Calculated properties

1. La2Ni3RuP4 in P-4m2: r2SCAN meta-GGA ΔE_f -1.0 eV per atom
2. Ag3In in Pmm2, no. 25: r2SCAN meta-GGA ΔE_f 0.0 eV per atom
3. Rh2Pt9Zn in P4/mmm, no. 123: r2SCAN meta-GGA ΔE_f -0.1 eV per atom
4. Na3PdCr2Se6 in C2/m, no. 12: r2SCAN meta-GGA ΔE_f -0.9 eV per atom
5. YRh2Ga3 in Cmcm, no. 63: r2SCAN meta-GGA ΔE_f -0.8 eV per atom
6. Dy5Rh2O12 in C2/m: r2SCAN meta-GGA ΔE_f -2.9 eV per atom
7. LaSnBi2 in P4/mmm: r2SCAN+rVV10 ΔE_f -0.6 eV per atom
8. Pd3Te2 in P21/m, no. 11: r2SCAN meta-GGA ΔE_f -0.3 eV per atom
9. La3PdO in Pnma, no. 62: r2SCAN meta-GGA ΔE_f -1.6 eV per atom
10. BaRh2Bi2 in I4/mmm, no. 139: r2SCAN+rVV10 ΔE_f -0.5 eV per atom
11. C12H14N2O2S2 in P-1, no. 2: r2SCAN+rVV10 ΔE_f -0.2 eV per atom
12. Ag2NpO2(PO4)2 in C2/m, no. 12: r2SCAN meta-GGA ΔE_f -2.0 eV per atom
13. La2Y6Sc in P-6m2: r2SCAN meta-GGA ΔE_f 0.1 eV per atom
14. Ti6SnBi2 in P-62m: r2SCAN meta-GGA ΔE_f -0.2 eV per atom
15. MgHg(SeO4)2 in C2/m, no. 12: r2SCAN meta-GGA ΔE_f -1.1 eV per atom
16. La2PdScO6 in C2/m, no. 12: r2SCAN meta-GGA ΔE_f -2.9 eV per atom
17. La4PtAu in P21/m, no. 11: r2SCAN meta-GGA ΔE_f -0.7 eV per atom
18. Fe3Rh12Pt in P4/mmm, no. 123: r2SCAN meta-GGA ΔE_f -0.1 eV per atom
19. Sn4OF6 in P212121, no. 19: r2SCAN meta-GGA ΔE_f -2.2 eV per atom
20. ZrAs8O18 in C2/c, no. 15: r2SCAN meta-GGA ΔE_f -1.6 eV per atom
21. Sr3NiInO6 in P21/c, no. 14: r2SCAN+U ΔE_f -2.4 eV per atom
22. Sc5Ru6Si in Immm: r2SCAN meta-GGA ΔE_f -0.6 eV per atom
23. TiPd8Sb2 in C2/m: r2SCAN meta-GGA ΔE_f -0.5 eV per atom
24. Zr6Zn23 in Fm-3m, no. 225: r2SCAN meta-GGA ΔE_f -0.3 eV per atom